Computed values

amorphous InGaZnO4 of low density (4.75 g/cm³), O atom (neighbours Ga at 1.85 Å (which has 4 O), Zn at 1.96 Å (4 O), In at 2.04 Å (5 O)), defect-free, quenched sample 4, 1 eV broadening, energy scale calibrated to ZnO's measured peak by r2SCAN with a full core hole (remark: not checked against measurements; a learned potential made the glass) -> O K-edge absorption cross section at the 1st of 2 peaks 1.04 Mb, oxygen K-edge photoabsorption cross section at peak 2 of 2 0.61 Mb